First-principles data

Compound; System; Theory; Remark; Result
Br + Rh system (two neutral atoms in free space); lowest-energy state found, with respect to the isolated atoms; scalar-relativistic Hartree-Fock; not checked against measurements; "interaction energy (1.5 Å apart) 18.71 eV; interaction energy (1.6 Å apart) 11.66 eV; interaction energy (1.8 Å apart) 3.849 eV; interaction energy (2 Å apart) 0.184 eV; interaction energy (2.2 Å apart) -1.499 eV"
S + Ge system (two neutral atoms in free space); lowest-energy state found, with respect to the isolated atoms; scalar-relativistic CCSD(T); not checked against measurements; "interaction energy (1.1 Å apart) 50.26 eV; interaction energy (1.2 Å apart) 31.11 eV; interaction energy (1.3 Å apart) 17.85 eV; interaction energy (1.4 Å apart) 8.835 eV; interaction energy (1.5 Å apart) 2.860 eV; interaction energy (1.6 Å apart) -0.972 eV"